Calculated properties

## GST124 (GeSb2Te4) in R3m, #160, two-dimensional (2D) nanosheet, 1-layer slab
rev-vdW-DF2 results
remark: doubtful
E_vac − E_CBM: 4.37 eV

## (110) chalcopyrite beryllium silicon nitride surface in I-42d, #122, d_slab = 10.1 Å
HSE06 hybrid DFT results
E_vac − E_CBM: 3.30 eV

## (11-20) wurtzite tin carbide surface in P63mc, #186, film thickness: 7.1 Å, termination: H
DFT (PBE) results
E_vac − E_CBM: 2.18 eV

## (010) GeHfO7Sc2 surface in Cm, #8, d_slab = 13.2 Å
HSEsol results
E_vac − E_CBM: 2.26 eV

## SnGeO4 in Cmmm, (100) surface, 9.7 Å film
DFT (PBEsol) results
E_vac − E_CBM: 7.12 eV

## (010) BiS2Sb3Te4 surface in Cm, #8, d_slab = 6.3 Å
DFT (PBE) results
E_vac − E_CBM: 4.51 eV

## Hf2S6Zr in C2/m, #12, two-dimensional (2D) nanosheet, 1-layer slab
DFT (PBE) results
E_vac − E_CBM: 5.44 eV

## IPZr, two-dimensional (2D) nanosheet
r2SCAN meta-GGA results
remark: doubtful
E_vac − E_CBM: 4.81 eV

## (11-20) CdSSeZn surface in R3m, #160, d_slab = 4.1 Å
DFT (PBEsol) results
E_vac − E_CBM: 3.67 eV

## (11-20) CGeSi2 surface in R3m, #160, d_slab = 3.5 Å
DFT (PBE) results
E_vac − E_CBM: 4.13 eV

## (100) GeSi surface in Pnma, #62, film thickness: 19.6 Å, termination: H
HSE06 hybrid DFT results
E_vac − E_CBM: 3.55 eV

## Hf4S3Se5 in Cm, #8, two-dimensional (2D) nanosheet, thickness of 2 layers
PBE+D3(BJ) results
E_vac − E_CBM: 5.07 eV